Computed values

Co$_3$Si (#194), Ti$_\text{Si}$ defect, 1 in 6 by HSE06 => DOS near E$_F$ (about ±0.4 eV) 0.492 states/eV per atom
V$_4$Mo$_3$Co (#123), Nb$_\text{Mo}$ defect (8-fold site), 1 in 12 by r2SCAN+rVV10 => DOS near E$_F$ (about ±0.4 eV) 0.832 states/eV per atom, electron spin polarization in an energy window around E$_F$ 19.88 %, net μ$_{spin}$ per cell 5.371 μ_B, largest single-site spin moment (m$_{max}$) 1.519 μ_B
RhPdCuAl (#216), neutral Al$_\text{Rh}$ defect, 32-atom cell by N12 => DOS near E$_F$ (about ±0.4 eV) 0.310 states/eV per atom
Al4Hf2ZrC6 (R3m), Sn substituting for Al (site 3 of 4), 1 in 16 by PBEsol => DOS near E$_F$ (about ±0.4 eV) 0.134 states/eV per atom
Cu$_{11}$Al (#189), Au$_\text{Cu}$ defect (site 4 of 4), 1 in 33 by PBEsol (remark: doubtful) => DOS near E$_F$ (about ±0.4 eV) 0.283 states/eV per atom
WMo$_2$Ge$_4$Si$_2$ (#42) by OFR2 => DOS near E$_F$ (about ±0.4 eV) 0.194 states/eV per atom
Ni4Ga3Ge (R3) by PBEsol => DOS near E$_F$ (about ±0.4 eV) 0.287 states/eV per atom
NbRhCo4 (F-43m), Fe substituting for Co, 1 in 16 by LDA => DOS near E$_F$ (about ±0.4 eV) 1.436 states/eV per atom, electron spin polarization in an energy window around E$_F$ -45.24 %, net μ$_{spin}$ per cell 21.71 μ_B, largest single-site spin moment (m$_{max}$) 2.134 μ_B
ordered Ta$_{0.5}$Nb$_{0.5}$W (#123), Zr$_\text{Nb}$ defect, 1 in 8 by r2SCAN-L => DOS near E$_F$ (about ±0.4 eV) 0.832 states/eV per atom
Sc$_2$Pd$_5$Al (#55), W$_\text{Sc}$ defect, 1 in 8 by PBEsol => DOS near E$_F$ (about ±0.4 eV) 0.661 states/eV per atom
La$_8$Ge$_3$Se$_5$ (#166) by HSE06 => DOS near E$_F$ (about ±0.4 eV) 0.236 states/eV per atom
Hf$_3$B$_2$Bi (#194), neutral N$_\text{i}$ defect, 36-atom cell by r2SCAN+SOC => DOS near E$_F$ (about ±0.4 eV) 0.354 states/eV per atom